{"compound": "InSbTe3", "space_group": "Cm", "method": "r2SCAN+D3(BJ)-ATM", "atomic volume [Å³/atom]": 32.5}
{"compound": "HfZrNb2N4", "space_group": "P3m1", "system": "W substitutional on Nb (W_Nb) (site 1 of 2), on 1 of 8 sublattice sites", "method": "MACE-MPA-0 (machine-learned potential)", "ΔE_sub [eV]": 2.35}
{"compound": "K3GeSe3", "space_group": "C2/m", "method": "TM", "calculated largest Eg near the Fermi energy [eV]": 2.144, "calculated occupied-unoccupied gap [eV]": 2.144}
{"compound": "MgLaYAl", "space_group": "F-43m", "system": "(1 1 0) face, thickness t = 10.6 Å", "method": "r2SCAN", "WF [eV]": 3.43}
{"compound": "CaPd2Au4", "space_group": "I4/mmm", "system": "Cd substitutional on Pd (Cd_Pd), on 1 of 8 sublattice sites", "method": "r2SCAN", "lattice parameter along the a axis [angstrom]": 6.974, "lattice constant c [angstrom]": 5.391, "average distance from the dopant site to its 10 nearest neighbors [angstrom]": 2.849, "volume change per atom [%]": 1.097}
{"compound": "Y4AuCu2Zn", "space_group": "R-3m", "system": "Cd substitutional on Au (Cd_Au), on 1 of 4 sublattice sites", "method": "r2SCAN", "lattice parameter along the a axis [angstrom]": 4.990, "lattice constant c [angstrom]": 24.52, "average distance from the dopant site to its 8 nearest neighbors [angstrom]": 3.122, "volume change per atom [%]": 0.809}
{"compound": "BaSr2Fe2O6", "space_group": "I4/mmm", "method": "HSE06", "remark": "not the ground state", "maximum local spin moment [μ_B]": 3.977}
{"compound": "Nb5Pd2", "space_group": "I4/mmm", "system": "neutral H interstitial defect (H_i), periodic cell with 35 atoms", "method": "r2SCAN", "displacement d_max of the most displaced host atom [angstrom]": 0.068}